Relaxed structures from a DFT study of interstitial O near the interface of Al2SiO5 on GaN(0001)

They can include metastable forms and reference structures, such as a clean host or a free molecule. Learned potentials proposed many of the starting structures, and made any amorphous part.

A periodic cell (Al30Ga75H4N75O77Si15), relaxed in HSE06:
276
Lattice="11.4785 0 0 -0.4415 11.47 0 0.5053 -0.5656 23.5528" pbc="T T T"
N 3.618 0.905 0.033
N 0.504 1.632 0.072
N 2.735 3.935 0.103
N 8.117 5.517 0.083
N 10.349 7.813 0.112
N 1.029 10.11 0.05
N 9.416 10.84 0.088
Ga 8.484 0.683 0.499
Ga 5.422 1.467 0.478
Ga 3.67 7.518 0.54
Ga 5.907 9.79 0.523
Ga 7.605 3.708 0.556
Ga 4.548 4.495 0.584
Ga 1.462 5.274 0.65
Ga 9.909 5.975 0.639
Ga 6.736 6.808 0.606
Ga 2.852 10.54 0.598
Ga 2.277 2.167 0.702
Ga 10.724 2.967 0.669
Ga 0.64 8.308 0.69
Ga 8.952 9.042 0.699
Ga -0.303 11.347 0.726
N 8.495 0.666 2.482
N 5.424 1.426 2.469
N 7.625 3.719 2.522
N 3.643 7.544 2.539
N 5.879 9.857 2.508
N 2.318 2.172 2.625
N 10.717 2.957 2.608
N 4.538 4.478 2.556
N 1.455 5.274 2.598
N 9.854 6.014 2.588
N 6.751 6.788 2.575
N 0.595 8.316 2.615
N 8.971 9.076 2.628
N 2.785 10.601 2.56
N -0.319 11.357 2.643
Ga 6.737 0.161 3.158
Ga 3.674 0.907 3.195
Ga 8.933 2.444 3.177
Ga 5.859 3.206 3.161
Ga 2.78 3.977 3.2
Ga 11.17 4.745 3.227
Ga 8.068 5.506 3.184
Ga 4.975 6.271 3.165
Ga 1.916 7.043 3.245
Ga 10.298 7.8 3.231
Ga 7.181 8.572 3.194
Ga 4.113 9.323 3.168
Ga 1.033 10.099 3.246
Ga 9.372 10.872 3.219
Ga 0.554 1.677 3.258
N 6.735 0.168 5.125
N 8.94 2.449 5.134
N 5.851 3.215 5.123
N 8.065 5.51 5.143
N 4.964 6.277 5.128
N 4.09 9.338 5.139
N 3.65 0.918 5.156
N 0.555 1.682 5.203
N 2.761 3.976 5.16
N 11.161 4.746 5.172
N 1.887 7.049 5.189
N 10.285 7.816 5.179
N 7.174 8.58 5.152
N 1.006 10.109 5.192
N 9.381 10.878 5.168
Ga 11.588 -0.103 5.829
Ga 8.495 0.676 5.788
Ga 5.41 1.44 5.775
Ga 2.328 2.196 5.811
Ga 10.701 2.963 5.79
Ga 7.614 3.723 5.764
Ga 4.528 4.498 5.768
Ga 1.449 5.259 5.798
Ga 9.832 6.026 5.778
Ga 6.724 6.787 5.759
Ga 3.662 7.556 5.793
Ga 0.57 8.329 5.829
Ga 8.941 9.087 5.786
Ga 5.847 9.854 5.782
Ga 2.774 10.606 5.816
N 8.497 0.683 7.74
N 5.388 1.453 7.726
N 10.7 2.971 7.743
N 7.607 3.726 7.72
N 4.509 4.506 7.723
N 1.441 5.27 7.746
N 9.835 6.035 7.724
N 6.711 6.788 7.71
N 3.651 7.556 7.742
N 8.939 9.092 7.739
N 5.833 9.862 7.739
N 11.574 -0.1 7.794
N 2.31 2.199 7.782
N 0.57 8.352 7.786
N 2.753 10.61 7.782
Ga 6.72 0.188 8.345
Ga 8.054 5.527 8.305
Ga 7.167 8.57 8.343
Ga 3.644 0.917 8.405
Ga 0.527 1.692 8.393
Ga 8.938 2.467 8.374
Ga 5.827 3.241 8.353
Ga 2.757 4 8.388
Ga 11.156 4.756 8.356
Ga 4.952 6.276 8.395
Ga 1.892 7.054 8.388
Ga 10.273 7.824 8.365
Ga 4.074 9.323 8.416
Ga 9.353 10.867 8.413
Ga 0.994 10.134 8.47
N 8.066 5.543 10.233
N 6.701 0.221 10.278
N 8.943 2.49 10.34
N 5.81 3.264 10.301
N 11.162 4.76 10.31
N 1.884 7.059 10.324
N 10.289 7.822 10.308
N 7.154 8.558 10.275
N 3.63 0.916 10.376
N 0.497 1.697 10.361
N 2.734 4.008 10.358
N 4.939 6.26 10.358
N 4.064 9.3 10.37
N 9.305 10.875 10.384
N 0.973 10.175 10.491
Ga 7.592 3.792 10.85
Ga 9.822 6.044 10.845
Ga 5.392 1.471 10.926
Ga 2.281 2.207 10.882
Ga 6.719 6.782 10.887
Ga 0.565 8.328 10.944
Ga 5.846 9.865 10.862
Ga 11.473 -0.058 11.046
Ga 8.433 0.713 10.963
Ga 10.694 3.012 10.975
Ga 4.495 4.506 11.028
Ga 1.426 5.305 10.96
Ga 8.899 9.042 11.002
Ga 3.632 7.525 11.096
Ga 2.813 10.594 11.11
H 9.033 8.853 12.518
O 6.138 10.139 12.585
O 2.212 2.106 12.744
O 7.551 3.836 12.699
O 9.778 5.695 12.693
O 6.865 6.458 12.686
O 8.305 1.062 12.842
O 5.43 1.826 12.786
O 0.877 8.193 12.764
O 11.046 0.391 12.906
O 11.092 3.181 12.887
O 4.149 4.176 12.9
O 1.169 5.474 12.866
O 3.54 7.112 12.877
O 3.314 10.462 12.882
Al 7.08 2.264 13.413
Al 0.592 1.79 13.508
Al 11.119 4.859 13.487
Al 8.181 5.441 13.497
Al 3.846 2.259 13.598
Al 2.147 6.674 13.786
Al 9.471 0.201 13.915
Si 6.418 10.061 14.125
Si 0.519 8.841 14.196
O 8.112 10.113 14.22
Al 6.363 7.069 14.302
Si 4.274 4.782 14.426
O 1.296 10.238 14.403
Si 2.841 10.821 14.365
O 3.422 0.918 14.638
O 10.477 8.884 14.584
O 8.129 7.05 14.654
O 5.945 8.655 14.747
O 8.792 4.481 14.844
O 5.563 5.611 14.809
O 6.292 -0.216 15.007
Al 8.822 8.632 14.994
O 7.074 2.458 15.078
O 4.075 3.28 15.124
O 2.959 5.544 15.081
O 1.179 7.578 15.082
O 0.749 1.718 15.183
O 11.184 5.311 15.276
O 9.678 0.805 15.483
O 3.487 10.3 15.834
Si 9.763 4.781 16.02
Al 0.158 6.78 16.426
Al 1.063 0.796 16.543
Al 5.503 -0.26 16.562
Si 6.633 2.505 16.572
Al 3.565 2.442 16.742
O 8.667 9.088 16.657
O 5.266 1.584 16.822
O 10.14 3.376 16.806
O 1.82 3.529 16.874
O 0.75 10.557 16.877
Al 9.492 1.531 16.992
Al 2.819 5.078 16.956
O 9.628 6.069 17.001
O 6.54 3.956 17.214
O 2.673 0.979 17.287
O 1.489 6.192 17.419
O 11.154 8.121 17.425
Al 2.637 10.63 17.416
O 7.765 1.726 17.51
O 6.462 10.476 17.528
Al 0.297 3.244 17.623
O 3.894 6.576 17.647
O 6.719 6.771 17.703
Si 8.015 10.027 17.717
O 11.367 1.426 17.85
O 3.975 3.879 17.79
Si 0.356 9.419 17.983
O 9.363 -0.114 18.149
O 1.988 9.06 18.229
O 4.197 10.801 18.201
Al 8.366 6.503 18.272
Si 5.318 6.876 18.48
Al 2.449 7.337 18.459
Al 5.529 4.063 18.622
O 7.571 9.057 18.989
O 11.368 4.089 19.078
O 4.919 8.298 19.144
Al 5.507 10.015 19.121
Al 10.753 0.249 19.217
O 11.135 10.215 19.166
O 8.812 5.123 19.289
Al 7.588 1.737 19.385
O 9.279 2.436 19.369
O 8.385 7.978 19.435
O 5.382 5.591 19.532
O 6.23 2.81 19.638
Si 9.849 3.979 19.631
O 7.209 0.079 19.979
O 2.109 6.925 20.047
O 10.726 0.889 20.916
O 5.425 9.975 21.003
O 1.74 -0.422 21.295
O 7.744 2.052 21.312
O 1.475 2.528 21.334
O 10.23 3.736 21.252
O 2.391 4.683 21.325
O 6.343 7.492 21.343
O 4.659 2.575 21.421
O 9.469 7.091 21.42
O 2.96 9.04 21.369
O 8.135 9.809 21.417
Si 6.829 10.729 21.449
Si 6.282 2.936 21.512
O 6.68 4.488 21.498
Al 5.66 5.88 21.526
O 0.426 5.993 21.533
Si 2.415 6.318 21.505
O 4.052 6.678 21.518
Al 8.007 8.046 21.516
O 0.263 8.595 21.466
Al 9.496 2.102 21.586
Al 0.54 4.179 21.631
Al 4.634 8.434 21.554
Al 0.868 0.955 21.771
Al 3.108 3.168 21.813
Si 1.545 9.556 21.83
Si 10.953 7.251 21.922
H 4.068 0.34 22.567
H 8.599 4.986 22.618
H 9.905 10.199 22.623
N 7.212 -0.367 23.225
N 6.358 2.67 23.412
N 2.356 6.493 23.398
N 9.503 1.899 23.458
N 11.729 4.135 23.544
N 5.502 5.698 23.543
N 7.783 7.992 23.536
N 4.662 8.728 23.501

A periodic cell (Al30Ga75H4N75O77Si15, charge -1, net moment 1 μB), relaxed in HSE06:
276
Lattice="11.4785 0 0 -0.4415 11.47 0 0.5053 -0.5656 23.5528" pbc="T T T"
N 3.583 0.9 0.048
N 7.225 8.591 0.022
N 4.115 9.282 0.004
N 2.707 3.945 0.095
N 8.062 5.542 0.094
N 10.279 7.823 0.092
N 1.019 10.072 0.092
N 9.371 10.855 0.071
Ga 8.458 0.72 0.488
Ga 5.372 1.491 0.498
Ga 10.707 2.965 0.601
Ga 7.558 3.722 0.561
Ga 4.511 4.492 0.571
Ga 1.416 5.269 0.623
Ga 9.866 5.978 0.625
Ga 6.693 6.819 0.622
Ga 3.624 7.497 0.572
Ga 5.859 9.825 0.572
Ga 2.814 10.549 0.642
Ga 2.205 2.167 0.654
Ga 0.582 8.288 0.691
Ga 8.925 9.071 0.705
Ga -0.326 11.388 0.66
N 8.462 0.676 2.481
N 5.389 1.438 2.486
N 7.586 3.735 2.533
N 5.843 9.871 2.537
N 2.286 2.179 2.6
N 10.691 2.965 2.577
N 4.508 4.489 2.553
N 1.425 5.282 2.584
N 9.817 6.026 2.584
N 6.716 6.804 2.584
N 3.611 7.546 2.556
N 0.557 8.312 2.618
N 8.939 9.089 2.63
N 2.757 10.606 2.587
N -0.348 11.366 2.606
Ga 6.71 0.181 3.166
Ga 3.636 0.924 3.195
Ga 0.523 1.687 3.228
Ga 8.912 2.46 3.152
Ga 5.826 3.219 3.164
Ga 2.745 3.981 3.179
Ga 11.139 4.747 3.201
Ga 8.037 5.517 3.182
Ga 4.945 6.273 3.175
Ga 1.878 7.042 3.246
Ga 10.261 7.804 3.231
Ga 7.154 8.586 3.202
Ga 4.08 9.327 3.187
Ga 0.99 10.107 3.23
Ga 9.351 10.891 3.202
N 6.712 0.178 5.131
N 8.92 2.461 5.12
N 5.825 3.224 5.126
N 2.739 3.983 5.147
N 8.04 5.523 5.144
N 4.942 6.286 5.136
N 3.625 0.928 5.157
N 0.535 1.69 5.183
N 11.139 4.755 5.155
N 1.865 7.056 5.191
N 10.26 7.825 5.179
N 7.151 8.591 5.155
N 4.068 9.345 5.15
N 0.982 10.117 5.181
N 9.361 10.888 5.157
Ga 11.569 -0.091 5.816
Ga 8.478 0.689 5.777
Ga 5.384 1.45 5.776
Ga 2.304 2.205 5.802
Ga 10.684 2.972 5.771
Ga 7.593 3.732 5.752
Ga 4.503 4.505 5.766
Ga 1.427 5.262 5.79
Ga 9.813 6.031 5.769
Ga 6.703 6.8 5.764
Ga 3.64 7.563 5.799
Ga 0.548 8.339 5.82
Ga 8.919 9.1 5.784
Ga 5.826 9.863 5.786
Ga 2.749 10.615 5.814
N 8.484 0.693 7.73
N 5.37 1.46 7.726
N 10.692 2.98 7.724
N 7.593 3.735 7.707
N 4.495 4.515 7.72
N 1.431 5.276 7.74
N 9.823 6.039 7.715
N 6.696 6.805 7.715
N 3.639 7.567 7.747
N 8.921 9.101 7.737
N 5.821 9.867 7.739
N 11.564 -0.09 7.78
N 2.3 2.207 7.775
N 0.557 8.362 7.775
N 2.742 10.615 7.781
Ga 6.705 0.193 8.336
Ga 5.814 3.25 8.347
Ga 11.146 4.761 8.348
Ga 8.039 5.536 8.291
Ga 3.627 0.922 8.409
Ga 0.518 1.702 8.384
Ga 8.931 2.479 8.355
Ga 2.748 4.005 8.388
Ga 4.94 6.283 8.398
Ga 1.879 7.064 8.381
Ga 10.26 7.831 8.35
Ga 7.151 8.586 8.363
Ga 4.067 9.334 8.428
Ga 9.345 10.877 8.402
Ga 0.983 10.143 8.465
N 8.052 5.553 10.216
N 6.691 0.223 10.261
N 0.498 1.706 10.346
N 8.946 2.504 10.313
N 5.806 3.272 10.291
N 11.162 4.765 10.302
N 1.881 7.073 10.314
N 10.281 7.823 10.286
N 7.146 8.578 10.304
N 3.62 0.916 10.382
N 2.738 4.012 10.358
N 4.935 6.266 10.357
N 4.073 9.311 10.382
N 9.306 10.884 10.366
N 0.968 10.184 10.474
Ga 7.59 3.797 10.831
Ga 9.809 6.047 10.817
Ga 8.426 0.724 10.919
Ga 5.388 1.475 10.914
Ga 2.275 2.213 10.899
Ga 1.433 5.316 10.942
Ga 6.713 6.79 10.89
Ga 0.553 8.339 10.934
Ga 5.845 9.888 10.922
Ga 11.476 -0.047 11.039
Ga 10.697 3.012 10.973
Ga 4.497 4.513 11.043
Ga 8.91 9.053 11.001
Ga 3.628 7.535 11.094
Ga 2.804 10.589 11.13
H 9.101 8.863 12.508
O 6.121 10.277 12.639
O 7.556 3.839 12.676
O 9.748 5.667 12.652
O 6.862 6.457 12.687
O 0.845 8.223 12.736
O 8.29 1.078 12.769
O 5.437 1.827 12.759
O 2.215 2.12 12.755
O 1.204 5.473 12.847
O 11.066 0.398 12.882
O 11.107 3.184 12.877
O 4.178 4.183 12.919
O 3.566 7.101 12.864
O 3.285 10.37 12.894
Al 7.087 2.269 13.385
Al 11.128 4.881 13.415
Al 8.166 5.433 13.485
Al 0.598 1.788 13.558
Al 3.862 2.235 13.602
Al 9.469 0.262 13.85
Al 2.231 6.599 13.81
Si 0.573 8.794 14.208
Si 6.499 10.081 14.158
O 8.2 10.129 14.163
Al 6.393 7.08 14.311
Si 2.859 10.777 14.392
Si 4.339 4.741 14.463
O 1.319 10.189 14.472
O 3.49 0.867 14.583
O 8.146 7.103 14.648
O 5.959 8.668 14.698
O 10.551 8.695 14.678
O 5.606 5.611 14.829
O 8.659 4.512 14.901
O 6.996 2.459 15.039
O 4.128 3.237 15.129
O 3.02 5.51 15.117
O 11.056 5.454 15.117
O 1.31 7.54 15.056
Al 8.87 8.669 15.062
O 6.476 -0.27 15.188
O 0.816 1.681 15.211
O 9.609 1.158 15.254
O 3.542 10.298 15.867
Si 9.697 4.953 15.971
Al 0.144 6.832 16.318
Si 6.719 2.444 16.572
O 8.71 9.317 16.632
Al 5.595 -0.355 16.669
Al 1.041 0.991 16.744
Al 9.641 1.825 16.797
Al 3.635 2.485 16.788
O 10.27 3.653 16.83
O 5.363 1.543 16.898
O 9.591 6.251 16.931
O 1.931 3.439 16.982
Al 2.832 5.122 17.008
O 0.79 10.674 16.98
O 6.684 3.898 17.23
O 2.756 1.044 17.263
O 1.124 5.711 17.269
O 7.924 1.672 17.446
O 11.363 8.144 17.367
Al 2.626 10.753 17.405
Al 0.448 4.068 17.63
O 11.042 1.283 17.724
O 4.106 3.974 17.737
O 3.75 6.638 17.727
O 6.647 6.788 17.668
O 6.496 10.082 17.839
Si 0.421 9.458 18.021
Si 8.14 9.722 18.057
Al 8.375 6.719 18.247
O 4.194 10.844 18.229
O 2.077 9.223 18.335
Si 5.274 6.829 18.454
Al 5.649 4.045 18.607
O 9.181 -0.365 18.703
Al 2.953 7.843 18.936
O 8.305 8.35 18.954
Al 10.81 0.184 19.244
O 4.744 8.26 19.183
O 11.065 10.029 19.219
Al 7.654 1.631 19.337
O 11.345 4.158 19.273
O 8.831 5.306 19.264
Al 5.403 10.144 19.257
O 9.175 2.583 19.462
O 5.394 5.577 19.521
O 1.097 0.803 19.593
O 6.286 2.76 19.622
Si 9.765 4.09 19.699
O 6.904 0.102 20.027
O 2.061 6.893 20.003
O 10.552 0.848 21.029
O 5.324 9.928 21.092
O 10.1 3.826 21.335
O 2.35 4.723 21.314
O 9.402 7.274 21.339
O 6.323 7.474 21.331
O 2.921 8.909 21.334
O 7.682 1.927 21.361
O 1.405 2.624 21.404
O 4.621 2.635 21.378
O 7.978 9.843 21.356
O 1.874 -0.441 21.462
Al 0.86 0.96 21.469
Si 6.266 2.896 21.461
O 6.684 4.455 21.478
Al 5.652 5.843 21.519
O 0.352 6.037 21.518
Si 2.375 6.338 21.496
O 4.038 6.652 21.504
O 0.249 8.621 21.5
Si 6.704 10.787 21.498
Al 9.44 2.121 21.584
Al 0.46 4.213 21.566
Al 7.923 8.123 21.641
Al 4.62 8.386 21.67
Al 3.056 3.203 21.799
Si 10.885 7.298 21.894
Si 1.55 9.518 21.883
H 4.01 0.311 22.584
H 8.544 4.979 22.628
H 9.872 10.25 22.604
N 7.149 -0.362 23.27
N 6.313 2.675 23.412
N 2.322 6.501 23.394
N 0.975 1.078 23.527
N 9.442 1.938 23.485
N 11.684 4.166 23.53
N 5.472 5.704 23.536

A periodic cell (Al30Ga75H4N75O77Si15, charge -2), relaxed in HSE06:
276
Lattice="11.4785 0 0 -0.4415 11.47 0 0.5053 -0.5656 23.5528" pbc="T T T"
N 1.067 10.093 0.021
N 3.63 0.907 0.086
N 2.764 3.937 0.099
N 8.105 5.543 0.072
N 10.312 7.837 0.055
N 9.416 10.875 0.063
N 0.565 1.677 0.2
Ga 8.466 0.705 0.502
Ga 7.607 3.707 0.528
Ga 5.415 1.476 0.565
Ga 10.739 2.935 0.597
Ga 4.57 4.485 0.559
Ga 1.45 5.234 0.632
Ga 9.913 5.983 0.597
Ga 6.751 6.854 0.581
Ga 3.674 7.489 0.558
Ga 0.609 8.306 0.648
Ga 5.883 9.854 0.553
Ga 2.848 10.56 0.639
Ga 2.269 2.173 0.727
Ga 8.951 9.089 0.663
Ga -0.287 11.422 0.653
N 8.491 0.675 2.499
N 5.419 1.441 2.537
N 7.615 3.735 2.515
N 3.642 7.543 2.544
N 5.864 9.868 2.537
N 10.697 2.98 2.603
N 4.547 4.496 2.55
N 1.457 5.277 2.589
N 9.852 6.034 2.564
N 6.753 6.812 2.557
N 0.591 8.316 2.584
N 8.966 9.092 2.604
N 2.784 10.607 2.586
N -0.318 11.345 2.622
N 2.349 2.195 2.67
Ga 6.742 0.174 3.177
Ga 3.668 0.92 3.229
Ga 0.55 1.691 3.189
Ga 8.935 2.463 3.161
Ga 5.86 3.229 3.173
Ga 2.789 3.993 3.204
Ga 11.162 4.75 3.2
Ga 8.07 5.521 3.158
Ga 4.985 6.278 3.161
Ga 1.904 7.043 3.231
Ga 10.29 7.813 3.205
Ga 7.184 8.59 3.183
Ga 4.107 9.325 3.182
Ga 1.018 10.105 3.232
Ga 9.383 10.887 3.199
N 6.734 0.178 5.144
N 8.937 2.465 5.132
N 5.849 3.233 5.138
N 8.065 5.527 5.13
N 4.969 6.29 5.13
N 7.177 8.592 5.144
N 4.088 9.344 5.149
N 3.648 0.924 5.185
N 0.557 1.696 5.173
N 2.766 3.996 5.17
N 11.164 4.764 5.159
N 1.887 7.06 5.183
N 10.285 7.829 5.163
N 1.009 10.116 5.186
N 9.383 10.89 5.16
Ga 11.594 -0.08 5.805
Ga 8.5 0.691 5.78
Ga 5.407 1.455 5.784
Ga 2.32 2.211 5.803
Ga 10.71 2.975 5.763
Ga 7.617 3.74 5.757
Ga 4.527 4.514 5.779
Ga 1.448 5.269 5.798
Ga 9.836 6.037 5.763
Ga 6.729 6.803 5.757
Ga 3.662 7.563 5.796
Ga 0.569 8.341 5.818
Ga 8.942 9.102 5.774
Ga 5.849 9.859 5.779
Ga 2.772 10.614 5.824
N 8.498 0.699 7.735
N 5.381 1.468 7.734
N 10.713 2.988 7.722
N 7.609 3.744 7.714
N 4.508 4.522 7.735
N 9.839 6.043 7.714
N 6.712 6.808 7.712
N 3.655 7.567 7.748
N 8.936 9.104 7.728
N 5.836 9.864 7.732
N 11.584 -0.077 7.775
N 2.313 2.217 7.783
N 1.447 5.279 7.753
N 0.571 8.365 7.775
N 2.76 10.621 7.788
Ga 6.711 0.191 8.325
Ga 8.055 5.545 8.297
Ga 10.271 7.835 8.348
Ga 3.633 0.933 8.422
Ga 0.534 1.713 8.398
Ga 8.956 2.49 8.35
Ga 5.829 3.256 8.354
Ga 2.761 4.008 8.415
Ga 11.161 4.764 8.36
Ga 4.958 6.287 8.407
Ga 1.892 7.067 8.387
Ga 7.168 8.588 8.362
Ga 4.083 9.336 8.426
Ga 9.368 10.882 8.389
Ga 0.997 10.153 8.461
N 6.681 0.215 10.245
N 8.062 5.561 10.223
N 8.97 2.516 10.308
N 5.816 3.278 10.297
N 11.172 4.771 10.319
N 1.885 7.079 10.319
N 10.279 7.832 10.282
N 7.158 8.58 10.303
N 9.325 10.894 10.349
N 3.614 0.929 10.397
N 0.507 1.724 10.361
N 2.743 4.018 10.396
N 4.95 6.267 10.37
N 4.083 9.315 10.377
N 0.977 10.197 10.462
Ga 7.606 3.797 10.821
Ga 9.821 6.056 10.826
Ga 8.425 0.728 10.855
Ga 5.389 1.477 10.913
Ga 6.725 6.797 10.91
Ga 0.552 8.355 10.916
Ga 5.853 9.887 10.927
Ga 11.491 -0.03 11.045
Ga 2.269 2.219 10.966
Ga 10.714 3.022 11.026
Ga 1.435 5.328 10.976
Ga 8.919 9.07 11.001
Ga 4.508 4.513 11.073
Ga 3.636 7.544 11.086
Ga 2.811 10.594 11.13
H 9.1 8.941 12.516
O 8.217 1.027 12.684
O 5.434 1.83 12.745
O 7.588 3.827 12.664
O 9.752 5.684 12.66
O 6.878 6.465 12.712
O 0.775 8.261 12.711
O 6.152 10.207 12.652
O 2.19 2.122 12.827
O 3.574 7.109 12.849
O 11.07 0.409 12.878
O 11.129 3.217 12.939
O 1.192 5.508 12.887
O 3.302 10.351 12.884
O 4.192 4.173 12.959
Al 7.094 2.257 13.37
Al 11.113 4.921 13.48
Al 8.168 5.417 13.471
Al 3.871 2.244 13.63
Al 9.443 0.272 13.749
Al 0.562 1.784 13.709
Al 2.283 6.588 13.829
Si 0.559 8.848 14.177
Si 6.496 10.074 14.187
O 8.203 10.17 14.234
Al 6.423 7.081 14.357
O 1.299 10.248 14.406
Si 2.857 10.776 14.376
Si 4.343 4.732 14.512
O 3.553 0.851 14.577
O 8.171 7.145 14.681
O 5.969 8.665 14.746
O 10.555 8.773 14.695
O 5.613 5.612 14.845
O 9.509 1.485 14.897
O 8.674 4.534 14.895
O 6.831 2.555 14.991
O 1.377 7.612 15.011
O 3.013 5.5 15.13
Al 8.891 8.702 15.146
O 6.43 -0.273 15.193
O 4.102 3.235 15.187
O 10.992 5.614 15.174
O 0.78 1.633 15.372
O 3.491 10.237 15.846
Si 9.622 5.067 16.02
Al 0.356 6.852 16.284
Al 9.593 1.969 16.495
Si 6.641 2.464 16.535
O 8.703 9.36 16.724
Al 5.073 11.052 16.666
Al 3.605 2.427 16.834
O 10.265 3.716 16.772
O 5.36 1.49 16.931
O 0.729 10.614 16.938
Al 0.976 0.998 17.033
O 1.906 3.4 17.06
Al 2.867 5.069 17.129
O 9.33 6.225 17.056
O 2.78 0.962 17.218
O 7.944 1.73 17.275
O 6.605 3.886 17.262
O 1.148 5.682 17.29
O 11.327 8.079 17.323
Al 2.534 10.68 17.383
O 10.687 1.101 17.458
Al 0.41 4.077 17.629
O 3.781 6.506 17.705
O 6.555 6.793 17.828
O 6.391 10.016 17.814
O 4.076 3.836 17.875
Si 0.278 9.439 17.984
Si 8.025 9.733 18.111
O 4.094 10.726 18.221
Al 8.246 6.696 18.396
Si 5.136 6.77 18.537
O 1.904 9.256 18.472
Al 5.643 3.957 18.701
O 8.905 -0.257 18.764
Al 10.657 0.207 19.038
O 0.919 0.915 19.027
Al 7.71 1.395 19.096
O 8.183 8.392 19.068
O 10.744 9.984 19.055
O 11.234 4.102 19.24
O 4.653 8.229 19.317
Al 5.337 10.138 19.282
O 8.738 5.267 19.414
Al 2.833 8.217 19.501
O 9.054 2.508 19.592
O 5.344 5.501 19.62
O 6.4 2.656 19.656
Si 9.685 4.03 19.758
O 6.704 0.108 19.882
O 2.072 6.839 20.121
Al 0.933 0.976 20.751
O 10.612 0.799 20.857
O 2.945 9.023 21.165
O 5.365 9.993 21.155
O 1.815 -0.386 21.349
O 1.426 2.545 21.342
O 9.418 7.426 21.303
O 6.381 7.469 21.309
O 7.963 10.049 21.342
O 4.619 2.507 21.358
Si 6.268 2.75 21.438
O 10.095 3.708 21.363
O 2.369 4.662 21.367
O 0.329 8.586 21.432
Si 7.15 -0.411 21.477
O 7.623 1.481 21.49
Al 9.449 1.968 21.515
O 6.698 4.321 21.49
Al 5.734 5.798 21.503
O 11.678 5.939 21.478
Al 7.938 8.296 21.523
Al 0.434 4.156 21.589
Si 2.488 6.258 21.566
O 4.101 6.676 21.554
Al 4.747 8.405 21.661
Al 3.064 3.111 21.818
Si 10.896 7.29 21.844
Si 1.538 9.595 21.828
H 4.072 0.363 22.622
H 8.597 4.967 22.607
H 9.917 10.309 22.594
N 7.153 -0.373 23.352
N 9.478 1.9 23.447
N 6.348 2.638 23.411
N 2.346 6.478 23.394
N 11.721 4.144 23.536
N 5.531 5.696 23.518
N 7.754 8.07 23.524
N 4.63 8.71 23.54
